Computed values

rev-vdW-DF2 gives PbSr4Te3Se2 in Cm (remark: doubtful: it includes the strain energy of another functional's geometry) a mixing energy relative to Sr4PbSe5 and Sr4PbTe5 in the I4/m structure of 17.57 meV/atom.